First-principles data

tetragonal Fe2Sr3O5Br2 (I4/mmm), +1.5% (001) biaxial strain by PBE+D3(BJ) (remark: not the ground state) → total magnetic moment per atom 0.66 μB/atom
monoclinic Ti3HfSi4 (Pm), (001) in-plane biaxial strain of +2%, no out-of-plane cell relaxation by DFT (r2SCAN) (remark: doubtful) → energy difference ΔE with respect to the unstrained lattice 13.41 meV atom⁻¹
hexagonal Pb3CuZr5 (P63/mcm), +0.5% (0001) biaxial strain by DFT-PBE → electronic DOS in a window of about ±0.4 eV centered on the Fermi energy 0.790 states/eV per atom, energy difference ΔE with respect to the unstrained lattice 0.839 meV atom⁻¹, mean in-plane normal stress in the tension-positive convention 1.140 GPa
Janus SnSSe (P3m1), P3m1-ordered, unlike-pair fraction 50% by PET-OMat-S+D3(BJ) (machine-learned potential) → relative energy vs. the P3m1 ordering with 20% heteroatomic pairs 2.517 meV atom⁻¹
trigonal MoVTiN3 (P3m1), P = 1.5 GPa by DFT-PBE → volume change -0.483 %
HfSSe, nanosheet, +1% in-plane biaxial strain by DFT (LDA) (remark: without LO-TO splitting) → highest optical phonon frequency at Γ 308 cm-1
tetragonal V2BiTaO10 (P4) by DFT-PBEsol → D_calc 5.815 g/cm^3, average nearest-neighbour interatomic distance 1.771 Å, a-axis lattice constant 6.792 Å, lattice parameter c 4.035 Å, average distance from the Bi site to its 6 nearest neighbors 2.078 Å
trigonal GaIn2Se2S2 (P3m1) by DFT (LDA) → electronic DOS in a window of about ±0.2 eV centered on the Fermi energy 0.428 states/eV per atom
K2CuSb (Cmcm), +2% biaxial strain in the (001) plane, other dimensions held by DFT (r2SCAN) → hole eff. mass (directional harmonic avg.) 1.365 m_e, energy difference ΔE with respect to the unstrained lattice 3.245 meV atom⁻¹, mean in-plane normal stress in the tension-positive convention 0.847 GPa
trigonal CdPbSe2 (P3m1) by MACE-MPA-0 (machine-learned potential) → elastic stiffness constant C11 37.90 GPa, elastic stiffness constant C12 23.34 GPa, elastic stiffness constant C13 24.45 GPa, elastic stiffness constant C33 50.55 GPa, elastic stiffness constant C44 -6.45 GPa
orthorhombic TiHfGe2 (Pmma), +2% (001) biaxial strain by DFT-PBEsol → electronic DOS in a window of about ±0.2 eV centered on the Fermi energy 0.494 states/eV per atom, energy difference ΔE with respect to the unstrained lattice 8.289 meV atom⁻¹, mean in-plane normal stress in the tension-positive convention 3.836 GPa
orthorhombic Hg2MgCdSTe3 (Amm2) by hybrid DFT (HSE06) (remark: doubtful: it includes the strain energy of another functional's geometry) → ΔE relative to the Pm configuration 0.209 meV atom⁻¹
orthorhombic NbPb2BiO6 (Pmm2) by DFT (r2SCAN) → D_calc 7.958 g/cm^3, average nearest-neighbour interatomic distance 2.083 Å, a-axis lattice constant 3.924 Å, length of lattice vector b 7.958 Å, lattice parameter c 5.427 Å, average distance from the Bi site to its 6 nearest neighbors 2.432 Å
MgZn3S2Se2 (P3m1), at 4 GPa by WC → hole eff. mass (directional harmonic avg.) 0.341 m_e
orthorhombic SnTiBa2O6 (Amm2), uniaxial ε_[001] = +2%, ε⊥ = 0 by DFT (r2SCAN) → energy difference ΔE with respect to the unstrained lattice 3.424 meV atom⁻¹, uniaxial stress (+ tensile, − compressive) 4.428 GPa
orthorhombic Zr2SrBaO6 (Amm2), sheared by +1.5% between the [010] and [001] axes by HSE06@PBE → calculated VBM–CBM gap 5.18 eV